DFT results

Ru₂Al₃ [I4/mmm, No. 139], 0.2 atomic percent excess ruthenium
functional: PBEsol + transition-state theory with r²SCAN vibrations
remark: the same calculation in r2SCAN missed its lab check on diffusion in compounds; uses lower magnetic states in which it wasn't relaxed; a lower path may exist
Arrhenius activation energy at 300 °C of the net-transport (not tracer) diffusivity of Al (in the basal plane): 1.92 eV
log10 of the net-transport (not tracer) diffusivity of Al in cm²/s at 100 °C (in the basal plane): -29.8
log10 of the net-transport (not tracer) diffusivity of Al in cm²/s at 300 °C (in the basal plane): -20.7
log10 of the net-transport (not tracer) diffusivity of Al in cm²/s at 400 °C (in the basal plane): -18.2

amorphous SiO2 with 4.1 OH per nm², inhibitor layer of imidazole (bound by imidazole → imidazole*), 1.45 nm² cell
functional: ωB97M-V//r²SCAN+rVV10
remark: r2SCAN+rVV10 missed its lab check on layers' densities and losses; one patch of a glass that a learned potential made; the slab has a lower form; this layer may not form
reaction energy per added molecule (from 4.1 to 4.8 per nm²): -0.84 eV
reaction energy per added molecule (from 4.8 to 5.5 per nm²): -0.09 eV

the Nb vacancy on Al-terminated D022 Al3Nb(110), ideal cut, lowest-energy termination
functional: PBEsol + transition-state theory with r²SCAN vibrations
remark: the same calculation in r2SCAN missed its lab check on pure metals' adatoms; a lower path may exist; an unusually large prefactor, for which the harmonic approximation is untested
log10 of the defect's own diffusion coefficient in cm²/s at 300 °C (along [-110]): -39.9
log10 of the surface mass-transport diffusivity δD in cm³/s at 100 °C (along [-110], stoichiometric crystal): -96.0
log10 of the surface mass-transport diffusivity δD in cm³/s at 300 °C (along [-110], stoichiometric crystal): -64.2
log10 of the surface mass-transport diffusivity δD in cm³/s at 400 °C (along [-110], stoichiometric crystal): -55.4

amorphous InGaZnO4 (cooled at 3 K/ps), O atom (neighbours Ga at 1.86 Å (which has 4 O), Zn at 2.02 Å (4 O), Zn at 2.08 Å (4 O), Zn at 2.17 Å (4 O); 2.56 Å from the defect) at an O vacancy (charge +2; the missing O was bonded to 1 In and 2 Ga; nearest metals Ga at 2.4 Å, Zn at 2.7 Å, Ga at 2.7 Å, In at 2.8 Å and Zn at 2.8 Å), 1 eV broadening, energy scale calibrated to ZnO's measured peak
functional: r²SCAN with half a core hole
remark: not checked against measurements; a learned potential made the glass
peak cross-section of the O K-edge absorption (1st of 5 peaks): 1.17 Mb
peak cross-section of the O K-edge absorption (2nd of 5 peaks): 1.21 Mb
peak cross-section of the O K-edge absorption (3rd of 5 peaks): 0.75 Mb
peak cross-section of the O K-edge absorption (4th of 5 peaks): 0.50 Mb
peak cross-section of the O K-edge absorption (5th of 5 peaks): 0.48 Mb

HfO2/SiO2 on Si(001) (model 2), O atom (bonded to 2 Si at 1.61 Å with an angle of 131°; 2.9 Å into the amorphous SiO2 from the SiO2/HfO2 interface nearest the channel's lower face) in a stack
functional: PBEsol ΔSCF on HSE06 geometries
remark: atoms' shifts narrowly missed their lab check; one small model of the interface
core-level O 1s binding-energy shift (relative to the mean line inside the amorphous SiO2 on the channel's upper face): -0.53 eV
initial-state part of the O 1s shift (relative to the mean line inside the amorphous SiO2 on the channel's upper face): -0.72 eV
final-state (screening) part of the O 1s shift (relative to the mean line inside the amorphous SiO2 on the channel's upper face): 0.19 eV

reaction Al(iPr-amd)I* → Al(iPr-amd)* + I* on Al/Ni-terminated NiAl(110), iPr-amd: N,N'-diisopropylacetamidinate
functional: harmonic transition-state theory on RPBE//rev-vdW-DF2
log10 of the backward rate constant in s⁻¹ (300 °C, per site at unit coverages): 8.6

P-3m1 Pt2Al3(01-12) with 8.0 O atoms per nm², deposited at random and annealed, mean of 2 samples, 151 Å² surface cell
functional: r²SCAN
mean Al-O bond length between added atoms and the substrate: 1.77 Å
mean Pt-O bond length between added atoms and the substrate: 2.28 Å

cyclo[CH(SiCl₂)CHCHCHCH]_ads → Cp_ads + SiCl₂_ads on the Si-terminated (011) facet of RhSi (MnP prototype, cell axes b < a < c)
functional: harmonic transition-state theory on rev-vdW-DF2
remark: this method missed its lab check on barriers
log10 of the forward rate constant in s⁻¹ (200 °C): 3.7
log10 of the forward rate constant in s⁻¹ (300 °C): 5.5
log10 of the forward rate constant in s⁻¹ (400 °C): 6.8
log10 of the backward rate constant in s⁻¹ (300 °C, per site at unit coverages): 9.1

gas-phase reaction Ti(NMe2)3(NC4H8) → Ti(NMe2)3 + NC4H8, NC4H8: pyrrolidino
functional: ωB97M-V//PBE0-D3(BJ)
remark: not checked against measurements; unsure, as CCSD(T) disagrees
bond dissociation enthalpy at 298 K: 312.0 kJ/mol
Gibbs energy of reaction at 298 K and 1 bar: 259 kJ/mol
Gibbs energy of reaction at 500 K and 1 bar: 220 kJ/mol
Gibbs energy of reaction at 700 K and 1 bar: 181 kJ/mol

clean Re(0001) slab, etch step NF3(g) → F (on 1 Re) + NF2 (on 1 Re) (NF3 breaking its N-F bond), in-plane supercell area: 1.05 nm2
functional: r²SCAN+rVV10
remark: not checked against measurements
adsorption energy before reaction (negative if bound): -0.60 eV
reaction energy (from the separated reactants to the product): -3.12 eV

gas-phase dissociative electron attachment e⁻ + BF3(PMe3) → BF2(PMe3) + F⁻
functional: B2GP-PLYP-D3(BJ)//ωB97X-D3(BJ)
remark: not checked against measurements
thermochemical threshold energy at 0 K: 3.56 eV

F at O's lattice site in an m-HfO₂(010) stack between TiN(001) electrodes, at interface 1, 2.1 Å away from the last atomic plane of the electrode, bonded to 3×Hf and 1×Ti, 9.4×10¹³ cm⁻²
functional: LAK
remark: one site in one model; includes another atom's leaving its site
number of Bader electrons that the electrode gains from the defect: 0.52
Bader charge of the F atom: -0.80 e